Computed values

formula & symmetry & case & method & remark & result \\
\hline
layered hexagonal (held flat) Al0.67Sc0.33N with Ca on 6.25% of the cation sites and compensating vacancies on 2.08% of the N sites & - & stress-free, one quasi-random Al29Sc16Ca3N47 cell & r²SCAN+rVV10 & not checked against measurements & unit-cell dimension a 3.488 angstrom; c 4.305 angstrom \\
the gas-phase reaction InMeCl2 → InMeCl + Cl & - & - & a collision-limit estimate on PBE0-D3(BJ) & not checked against measurements & log10 of the upper-bound first-order rate constant (s⁻¹) in the high-pressure limit at 200 °C -24.5; log10 of the upper-bound first-order rate constant (s⁻¹) in the high-pressure limit at 300 °C -17.2; log10 of the upper-bound first-order rate constant (s⁻¹) in the high-pressure limit at 400 °C -12.1 \\
the aqueous cleavage of the Si-O bond of Si(OH)F2-OSiH3 (a cluster model of SiO2) by HF2⁻ & - & 6 further explicit waters, etchant at 1 mol/L, associative path & ωB97M-V/SMD//B3LYP-D4 & this method missed its lab check & Gibbs free energy of activation ΔG‡ at 25 °C for the greatest climb from the reactants or any previously reached minimum (whether or not on the path) 29.4 kJ/mol; common logarithm of the transition-state theory (TST) rate per bond per second in 1 molar etchant at 25 °C 7.6 \\
beta-Ga$_2$O$_3$ & C2/m, monoclinic & carbon dopant on an oxygen site (C$_{\mathrm{O}}$), charge +4, at a 4-fold site of Ga and a 3-fold site of O, C1 symmetry, local vibrational mode: the 2nd highest of 3 found about its light atoms & PBEsol at r²SCAN's lattice & its lab check passed, but had no case like this; further local modes may be missing & vibrational wavenumber in the harmonic approximation using a cell with 80 sites and a single k point 1464 1/cm \\
decomposition of chemisorbed or physisorbed CH$_3$CH(CH$_3$)CH$_3$ to surface-bound CH$_3$CH(CH$_2$)CH$_3$ and H on Al/Co-terminated CoAl(110) & - & - & rev-vdW-DF2 & not checked against measurements & reaction energy at infinite separation of the adsorbed species -0.19 eV \\
coherently strained Cu film on fcc-Co(111) & - & 3 monolayers & r²SCAN+rVV10 & - & work function Φ 5.00 eV; shortest interfacial bond length to substrate Co 2.53 angstrom; Bader atomic charge averaged over the first layer -0.02 e; absolute Hirshfeld spin moment per atom of the top layer 0.01 Bohr magnetons; d-band centre of the outermost atomic layer, referenced to the Fermi energy -2.68 eV \\
[Fe(CN)$_2$(H$_2$O)$_4$]⁺/⁰ couple in water & - & ligand, in any protonation state: cyanide & r²SCAN-D4/SMD//B3LYP-D4 with 12 explicit outer waters & the method's mean absolute error on like measurements is 0.30 V & E° vs SHE 0.45 V \\
gas-phase negative ion formation via e⁻ + SiHClBr$_2$ → SiClBr$_2$⁻ + H & - & - & PBE0-D3(BJ)//ωB97X-D3(BJ) & not checked against measurements & thermochemical threshold E$_{th}$(0 K) 0.64 eV \\
a single Mo adatom on Cu(100) with Al in a quarter of its top layer & - & - & r²SCAN+rVV10 & the added element's arrangement is assumed & closest Cu separation at the diffusion saddle point (lowest-barrier hop) 2.48 angstrom; saddle-point height over the outermost atom of the clean surface, lowest-energy hopping path 2.06 angstrom; net Bader charge at the saddle point of the lowest-energy hopping path 0.06 e; size of the adatom's Hirshfeld spin moment at the activated state of the easiest hop 4.31 Bohr magnetons \\
the gas-phase reaction Sc(OEt)3 → Sc(OH)(OEt)2 + C2H4 & - & - & ωB97M(2)//PBE0-D3(BJ) & not checked against measurements & ΔH‡ (298 K), one step 279.0 kJ/mol \\
SiCl$_3$OH adsorbed on the Si-terminated Mo$_5$Si$_3$(110) surface & - & - & RPBE//rev-vdW-DF2 & the same calculation in rev-vdW-DF2 missed its lab check & adsorption energy E$_{ads}$ (negative = bound) 0.15 eV; formation energy w.r.t. H$_2$O(g) + SiH$_4$(g) + HCl(g) + H$_2$(g) -2.68 eV \\
second transition state in the aqueous oxidation of the Si-Si bond of SiH(OSiH3)(SiH3)-SiH3 (a cluster model of silicon's native oxide) by peracetic acid & - & 3 further explicit waters, etchant at 1 mol/L, multistep oxidation; at this point: Si-O forms, Si-Si breaks and O-O breaks & ωB97M-V/SMD//B3LYP-D4 & - & Si–Si(leaving group) Wiberg bond index 0.78; net atomic charge of the silicon centre from intrinsic atomic orbitals 0.84 e; leaving-silicon IAO charge 0.35 e \\